[MS2] spinel Sn3N4 (Fd-3m): E_f = 0.13 eV atom⁻¹